DFT results

With DFT (PBE), we obtain for GeSi5N8 (#6) a hole mass (harmonic mean over directions) of 1.105 m_e.
With GLLB-SC, we obtain for Cd3ZnSe2Te2 (#8) (-1% strain applied along the [001] axis) a hole mass (harmonic mean over directions) of 0.214 m_e.
Calculations on cubic perovskite barium titanium oxide (-3.6% strain applied along the [110] axis) with TPSS (remark: doubtful) yield a hole mass (harmonic mean over directions) of 0.577 m_e.
Calculations on sulvanite Cu3NbS4 (P-43m) (-1% uniaxial strain along [001]) with DFT (PBEsol) yield a hole mass (harmonic mean over directions) of 0.746 m_e, an energy relative to the unstrained cell of 0.716 meV/atom and a uniaxial stress, positive in tension of -1.048 GPa.
With PBEsol+D3(BJ), we obtain for InHF2 (#123) ((001) biaxial strain, ε = -2.4%) a hole mass (harmonic mean over directions) of 0.548 m_e, an energy relative to the unstrained cell of 17.35 meV/atom and a mean in-plane stress, positive in tension of -7.212 GPa.
With DFT (PBE), we obtain for Lu3GaO6 (R3) (remark: doubtful) a hole mass (harmonic mean over directions) of 2.422 m_e.
With DFT (PBEsol), we obtain for SnGe2SiO8 (#12) a hole mass (harmonic mean over directions) of 1.338 m_e.
Calculations on SnSi6C7 (R3m) (-1% biaxial strain in the (0001) plane) with DFT (r2SCAN) yield a hole mass (harmonic mean over directions) of 0.601 m_e, an energy relative to the unstrained cell of 3.997 meV/atom and a mean in-plane stress, positive in tension of -5.750 GPa.
Calculations on CsTlTiF6 (#156) (-1% strain applied along the [11-20] axis) with DFT (PBE) (remark: doubtful) yield a hole mass (harmonic mean over directions) of 2.682 m_e.
With revPBE, we obtain for Li2PbHfSe4 (#25) a hole mass (harmonic mean over directions) of 0.540 m_e.
With DFT (PBEsol), we obtain for zinc tantalate (#136) a hole mass (harmonic mean over directions) of 1.878 m_e.
Calculations on MgZnSe2 (#160) with DFT (PBEsol) yield a hole mass (harmonic mean over directions) of 0.305 m_e.
With DFT (r2SCAN), we obtain for cubic sodium bismuthide (P = 2 GPa) a hole mass (harmonic mean over directions) of 0.138 m_e.
With DFT (PBE), we obtain for InAl2PAs2 (#119) (P = 1 GPa) a hole mass (harmonic mean over directions) of 0.212 m_e.
Calculations on CdHgZn2S4 (P3m1) (-2% biaxial strain in the (0001) plane) with DFT (PBE) yield a hole mass (harmonic mean over directions) of 0.311 m_e, an energy relative to the unstrained cell of 6.305 meV/atom and a mean in-plane stress, positive in tension of -2.110 GPa.
With WC, we obtain for a nanosheet of ScSbSe3 a hole mass (harmonic mean over directions) of 0.377 m_e.